Simulation summary

Within r2SCAN, CuIr7 (space group #225) (remark: metallic, and in good metals electrons carry most of the heat) is found to have an electronic thermal conductivity from the Wiedemann–Franz law at room temperature of 53 W/mK, a K/G of 1.96, a compressional wave velocity of 5.27 km/s, a sound velocity v_T (shear mode) of 2.90 km/s, a mean sound speed of 3.23 km/s, a θ_D of 400 K and an amorphous limit of the lattice thermal conductivity of 1.1 W/mK.
Within r2SCAN, B2MoNb (space group #26) (remark: metallic, and in good metals electrons carry most of the heat) is found to have an electronic thermal conductivity from the Wiedemann–Franz law at room temperature of 29 W/mK, a K/G of 1.58, a compressional wave velocity of 8.25 km/s, a sound velocity v_T (shear mode) of 4.84 km/s, a mean sound speed of 5.36 km/s, a θ_D of 721 K and an amorphous limit of the lattice thermal conductivity of 2.0 W/mK.
HfP3Y2 (space group #164) was studied in r2SCAN (remark: metallic, and in good metals electrons carry most of the heat), where its electronic thermal conductivity from the Wiedemann–Franz law at room temperature equals 33 W/mK, its K/G equals 1.43, its compressional wave velocity equals 5.94 km/s, its sound velocity v_T (shear mode) equals 3.57 km/s, its mean sound speed equals 3.95 km/s, its θ_D equals 427 K and its amorphous limit of the lattice thermal conductivity equals 0.96 W/mK.
As2LaZr (space group #166) was studied in r2SCAN (remark: metallic, and in good metals electrons carry most of the heat), where its electronic thermal conductivity from the Wiedemann–Franz law at room temperature equals 28 W/mK, its K/G equals 1.69, its compressional wave velocity equals 5.12 km/s, its sound velocity v_T (shear mode) equals 2.95 km/s, its mean sound speed equals 3.27 km/s, its θ_D equals 336 K and its amorphous limit of the lattice thermal conductivity equals 0.73 W/mK.
Within r2SCAN, CaPt2ScZn (space group #119) (remark: metallic, and in good metals electrons carry most of the heat) is found to have an electronic thermal conductivity from the Wiedemann–Franz law at room temperature of 38 W/mK, a K/G of 3.61, a compressional wave velocity of 3.89 km/s, a sound velocity v_T (shear mode) of 1.75 km/s, a mean sound speed of 1.97 km/s, a θ_D of 216 K and an amorphous limit of the lattice thermal conductivity of 0.56 W/mK.
Within r2SCAN, Tb3ReB7 (space group Cmcm) (remark: metallic, and in good metals electrons carry most of the heat) is found to have an electronic thermal conductivity from the Wiedemann–Franz law at room temperature of 5.1 W/mK, a K/G of 1.23, a compressional wave velocity of 6.27 km/s, a sound velocity v_T (shear mode) of 3.91 km/s, a mean sound speed of 4.31 km/s, a θ_D of 561 K and an amorphous limit of the lattice thermal conductivity of 1.5 W/mK.
Al2Ba3Ge2 (space group #71) was studied in r2SCAN (remark: metallic, and in good metals electrons carry most of the heat), where its electronic thermal conductivity from the Wiedemann–Franz law at room temperature equals 7.3 W/mK, its K/G equals 1.60, its compressional wave velocity equals 3.83 km/s, its sound velocity v_T (shear mode) equals 2.24 km/s, its mean sound speed equals 2.48 km/s, its θ_D equals 233 K and its amorphous limit of the lattice thermal conductivity equals 0.46 W/mK.
Within r2SCAN, Ni2TeY2 (space group #187) (remark: metallic, and in good metals electrons carry most of the heat) is found to have an electronic thermal conductivity from the Wiedemann–Franz law at room temperature of 8.3 W/mK, a K/G of 2.70, a compressional wave velocity of 4.42 km/s, a sound velocity v_T (shear mode) of 2.20 km/s, a mean sound speed of 2.47 km/s, a θ_D of 262 K and an amorphous limit of the lattice thermal conductivity of 0.62 W/mK.
Al5NiY3 (space group #189) was studied in r2SCAN (remark: metallic, and in good metals electrons carry most of the heat), where its electronic thermal conductivity from the Wiedemann–Franz law at room temperature equals 30 W/mK, its K/G equals 1.33, its compressional wave velocity equals 6.41 km/s, its sound velocity v_T (shear mode) equals 3.93 km/s, its mean sound speed equals 4.34 km/s, its θ_D equals 476 K and its amorphous limit of the lattice thermal conductivity equals 1.1 W/mK.
AlC2V3 (space group #194) was studied in r2SCAN (remark: metallic, and in good metals electrons carry most of the heat), where its electronic thermal conductivity from the Wiedemann–Franz law at room temperature equals 31 W/mK, its K/G equals 1.29, its compressional wave velocity equals 9.08 km/s, its sound velocity v_T (shear mode) equals 5.60 km/s, its mean sound speed equals 6.18 km/s, its θ_D equals 831 K and its amorphous limit of the lattice thermal conductivity equals 2.3 W/mK.
AlNbPd2 (space group #123) was studied in r2SCAN (remark: metallic, and in good metals electrons carry most of the heat), where its electronic thermal conductivity from the Wiedemann–Franz law at room temperature equals 46 W/mK, its K/G equals 2.48, its compressional wave velocity equals 5.66 km/s, its sound velocity v_T (shear mode) equals 2.90 km/s, its mean sound speed equals 3.24 km/s, its θ_D equals 391 K and its amorphous limit of the lattice thermal conductivity equals 1.0 W/mK.
MgGa (space group I41/a) was studied in r2SCAN (remark: metallic, and in good metals electrons carry most of the heat), where its electronic thermal conductivity from the Wiedemann–Franz law at room temperature equals 31 W/mK, its K/G equals 2.48, its compressional wave velocity equals 4.62 km/s, its sound velocity v_T (shear mode) equals 2.37 km/s, its mean sound speed equals 2.65 km/s, its θ_D equals 296 K and its amorphous limit of the lattice thermal conductivity equals 0.73 W/mK.